Computed values

monoclinic ordered In$_{0.75}$Ga$_{0.25}$Se (Pm, #6) was studied in HSE06+D3(BJ) (remark: doubtful: it includes the strain energy of another functional's geometry), where its energy relative to the composition-weighted average of InSe and GaSe in their R3m forms equals 13.58 meV/atom.